Calculated properties

4H-SiC, Os at the Si position, 4H polytype, charge -1, spin 1/2, on the hexagonal site of Si, about Cs symmetry, nucleus: Os with 4 C at 2.00 to 2.06 Å, part of the defect and with the most spin; HSE06 (remark: transition-metal guests' couplings missed their lab check; the orbital term is left out, and may be large; the isotropic part lacks core polarization; in a test radical the isotropic part was over 25% off the all-electron value); dipolar hyperfine coupling constant T of ¹⁸⁹Os (A∥ = A_iso + 2T) 82.4 MHz